In_6 on single-layer WSe2, lowest flat-lying form by r²SCAN+rVV10 → minimum intra-cluster In-In bond length 2.96 Å, shortest distance to a surface Se atom 2.84 Å, total Bader charge of the cluster 0.59 e, total Hirshfeld spin moment of the cluster 0.0 μ_B, E_adh, frozen free-cluster reference (positive = bound) 2.19 eV
3-atom In cluster on a free-standing MoS2 monolayer with 1/16 of the top-layer S atoms removed, lowest heaped or upright form by r²SCAN+rVV10 (remark: the heaped form may be barely stable, or a saddle) → minimum intra-cluster In-In bond length 3.08 Å, shortest distance to a surface S atom 2.74 Å, total Bader charge of the cluster 1.29 e, total Hirshfeld spin moment of the cluster 1.0 μ_B, E_adh, frozen free-cluster reference (positive = bound) 1.77 eV
4-atom In cluster on Ru(0001), with a full layer of H in fcc hollows, lowest heaped or upright form by r²SCAN+rVV10 → minimum intra-cluster In-In bond length 3.10 Å, shortest distance to a surface H atom 2.20 Å, total Bader charge of the cluster 1.40 e, total Hirshfeld spin moment of the cluster 0.0 μ_B, E_adh, frozen free-cluster reference (positive = bound) 5.49 eV
a 4-atom In cluster on bare TiN(100), lowest flat-lying form by r²SCAN+rVV10 → minimum intra-cluster In-In bond length 3.10 Å, shortest distance to a surface N atom 2.38 Å, total Bader charge of the cluster 0.02 e, total Hirshfeld spin moment of the cluster 0.0 μ_B, E_adh, frozen free-cluster reference (positive = bound) 5.23 eV
6 In atoms clustered on an α-cristobalite SiO2(101) surface having 4.9 single surface hydroxyls (one OH per Si) per nm², lowest flat-lying form by r²SCAN+rVV10 (remark: the flat form isn't level) → minimum intra-cluster In-In bond length 2.80 Å, shortest distance to a surface O atom 2.54 Å, total Bader charge of the cluster 0.27 e, total Hirshfeld spin moment of the cluster 0.0 μ_B, E_adh, frozen free-cluster reference (positive = bound) 1.22 eV
a 2-atom In cluster on Si(111), with one H on each top Si atom, lowest flat-lying form by r²SCAN+rVV10 → minimum intra-cluster In-In bond length 3.00 Å, shortest distance to a surface H atom 2.30 Å, total Bader charge of the cluster 0.35 e, total Hirshfeld spin moment of the cluster 1.4 μ_B, E_adh, frozen free-cluster reference (positive = bound) 0.65 eV
a 3-atom In cluster on bare AlN(10-10), lowest heaped or upright form by r²SCAN+rVV10 → minimum intra-cluster In-In bond length 2.91 Å, shortest distance to a surface N atom 2.28 Å, total Bader charge of the cluster 0.16 e, total Hirshfeld spin moment of the cluster 0.6 μ_B, E_adh, frozen free-cluster reference (positive = bound) 3.26 eV